Simulation summary

Calculations on the elementary step SiBr2CH3* + * → CH3* + SiBr2* on Si-terminated TaSi2(10-12) with harmonic transition-state theory on r²SCAN+rVV10//rev-vdW-DF2 (remark: the same calculation in rev-vdW-DF2 missed its lab check on barriers) yield a log10 k_f(200 °C) in s⁻¹ of 3.8, a log10 k_f(300 °C) in s⁻¹ of 5.3, a log10 k_f(400 °C) in s⁻¹ of 6.4 and a lg(k_rev/s⁻¹) at 300 °C, site-normalised, unit coverages of 6.1. With ωB97M(2)//PBE0-D3(BJ), we obtain for the gas-phase reaction Co(acac)2 → Co(acac) + acac (acac: acetylacetonate) (remark: not checked against measurements) a ΔH_rxn at 298 K of 424.7 kJ mol⁻¹. With r²SCAN on HSE06 geometries, we obtain for a substitutional Cu impurity at the Hf site in HfZrO4 (space group Pc) (polar orthorhombic phase, Hf and Zr in alternate (001) planes, charge 0, spin 3/2, about C1 symmetry, nucleus: Cu with 6 O at 1.96 to 2.17 Å, part of the defect and with the most spin) (remark: not checked against measurements; a lower, rearranged state exists) a ⁶³Cu quadrupole coupling constant C_Q of -3.73 MHz. Calculations on the reaction [C2H2N3]* + Ru(tmm)(CO)3 → [C2H2N3]Ru(tmm)(CO)2* + CO (Ru(tmm)(CO)3 = tricarbonyl(trimethylenemethane)ruthenium) at a full inhibitor layer of 1,2,4-triazole (bound by triazole + NH2* → C2H2N3* + NH3; 3.4 per nm²), less one molecule per cell, on a-Si3N4 with 4.3 NH2/nm² and 4.3 NH/nm² (1.16 nm² slab cell, gas phase at 10 Pa) with transition-state theory on HSE06-D3(BJ)//r²SCAN+rVV10 (remark: not checked against measurements; from a constrained structure, not a true saddle; its edge-sharing tetrahedra may be unusually reactive; one patch of a glass that a learned potential made; the slab has a lower form; with estimated vibrations) yield an Arrhenius activation energy for reaction from the adsorbed state (250 °C) of 1.12 eV, a log10 of the forward rate constant from the adsorbed state (s⁻¹) at 250 °C of 2.7, a log10 of the reverse rate constant in s⁻¹ at 250 °C of 10.5 and a log10 of the probability of reaction per gas-surface collision at 250 °C of -8.2. With scalar-relativistic r²SCAN, we obtain for an isolated pair of neutral Fe and La atoms (lowest electronic state found, head-on collision, by centre-of-mass energy) (remark: not checked against measurements) a closest-approach distance at 300 eV of 0.848 angstrom, a closest-approach distance at 1000 eV of 0.623 angstrom and a closest-approach distance at 3000 eV of 0.4486 angstrom. With r2SCAN, we obtain for an O atom (bonded to 4 In; 3.92 Å from the defect) at interstitial H (charge -1; as a hydroxyl; nearest metals In at 2.4 Å, In at 2.5 Å, In at 2.6 Å, In at 2.7 Å and In at 2.9 Å) in amorphous InGaZnO_x (In/Ga/Zn molar ratio 10/1/1) (remark: such values missed their lab check; a learned potential made the glass; the structure isn't a minimum in HSE06; it may ionize in a larger cell; metals trap two of the electrons, and in HSE06 such forms are almost never as stable as charge +1; includes a lasting rearrangement of the glass) a NQCC C_Q for ¹⁷O of 1.10 MHz and an electric field gradient asymmetry parameter of 0.32. With ωB97M-V//ωB97X-D3(BJ), we obtain for the gas-phase dissociative ionization e⁻ + IrCp(CO)(N2) → IrCp(N2) + CO⁺ + 2 e⁻ (remark: not checked against measurements) a thermodynamic energy threshold E_thr at 0 K of 16.87 eV. Calculations on Si-terminated fluorite CoSi2(100) with a flat, clean surface (lateral cell area of 113 Å²) with LAK + Boltzmann transport (remark: the same calculation in r2SCAN missed its lab check on pure metals; the bare face reconstructs in this cell) yield a 1 - p (0 for a specular surface) of 0.641, a thickness-normalized surface resistivity contribution, Δρ·t per surface, thick film of 10.43 μΩ cm nm, a surface diffuseness 1 − p of the unrelaxed structure (0 = fully specular) of 0.054 and a fully diffuse value of one surface's contribution to (ρ − ρ_0)d in a thick film of 16.28 μΩ cm nm.